Simulation summary

When rhombohedral Li<sub>2</sub>HCl(11-20) in R-3m (15.0 Å slab) is calculated with DFT (PBEsol), the calculated smallest direct gap is 3.659 eV.